Calculated properties

HSE06 run on SnHfSr2Ba2S8 [No. 6] finished: ρ = 4.094 g cm⁻³, mean nearest-neighbor separation = 2.567 Å, cell length a = 7.100 Å, lattice constant b = 7.001 Å, cell parameter along the c axis = 8.600 Å, β angle of the conventional unit cell = 107.8 degrees
r²SCAN run on IrNi2Co [No. 123] finished: ρ = 12.95 g cm⁻³, mean nearest-neighbor separation = 2.527 Å, mean bond length at the Ir site for 12-fold coordination = 2.557 Å, mean bond length at the Ni site for 12-fold coordination = 2.557 Å
r²SCAN+D3(BJ) run on Zr4Se2TeS5 [Cm] finished: ρ = 4.509 g cm⁻³, mean nearest-neighbor separation = 2.603 Å, cell length a = 12.38 Å, lattice constant b = 7.468 Å, cell parameter along the c axis = 8.797 Å, β angle of the conventional unit cell = 132.8 degrees
r²SCAN run on Ga2Hf6N [No. 225] finished: ρ = 12.43 g cm⁻³, mean nearest-neighbor separation = 2.406 Å, cell length a = 8.683 Å, mean bond length at the Ga site for 12-fold coordination = 3.070 Å
r²SCAN run on Bi2GaZr3Ta2Hf [No. 38] finished: ρ = 11.20 g cm⁻³, mean nearest-neighbor separation = 2.799 Å, cell length a = 3.930 Å, lattice constant b = 13.18 Å, cell parameter along the c axis = 7.449 Å, mean bond length at the Hf site for 12-fold coordination = 3.110 Å
r²SCAN run on Ir7CoRu4 [No. 5] finished: ρ = 18.32 g cm⁻³, mean nearest-neighbor separation = 2.652 Å, cell length a = 8.892 Å, lattice constant b = 8.051 Å, cell parameter along the c axis = 4.650 Å, β angle of the conventional unit cell = 99.92 degrees
r²SCAN run on Sn3Sr2O8 [No. 12] finished: ρ = 5.605 g cm⁻³, mean nearest-neighbor separation = 2.127 Å, cell length a = 11.95 Å, lattice constant b = 6.445 Å, cell parameter along the c axis = 5.416 Å, β angle of the conventional unit cell = 110.4 degrees
r²SCAN run on LaSiO3F [No. 189] finished: ρ = 4.687 g cm⁻³, mean nearest-neighbor separation = 1.833 Å, cell length a = 7.241 Å, cell parameter along the c axis = 5.476 Å, mean bond length at the Si site for 3-fold coordination = 1.571 Å
r²SCAN run on Ta4IrRhNi16 [P-1] finished: ρ = 12.34 g cm⁻³, mean nearest-neighbor separation = 2.494 Å, cell length a = 6.732 Å, lattice constant b = 6.732 Å, cell parameter along the c axis = 6.843 Å, mean bond length at the Rh site for 12-fold coordination = 2.600 Å
r²SCAN run on Zn3SrBa3F14 [No. 157] finished: ρ = 5.120 g cm⁻³, mean nearest-neighbor separation = 2.163 Å, cell length a = 7.015 Å, cell parameter along the c axis = 7.318 Å, mean bond length at the Sr site for 9-fold coordination = 2.550 Å, mean bond length at the Ba site for 9-fold coordination = 2.726 Å
r²SCAN run on PbSnTi4Ta2 [No. 5] finished: ρ = 9.932 g cm⁻³, mean nearest-neighbor separation = 2.701 Å, cell length a = 12.91 Å, lattice constant b = 7.422 Å, cell parameter along the c axis = 7.541 Å, β angle of the conventional unit cell = 125.5 degrees
r²SCAN run on SnIn3Ag2Cu2Ni4 [No. 44] finished: ρ = 8.319 g cm⁻³, mean nearest-neighbor separation = 2.531 Å, cell length a = 5.456 Å, lattice constant b = 8.440 Å, cell parameter along the c axis = 9.024 Å, mean bond length at the In site for 6-fold coordination = 2.655 Å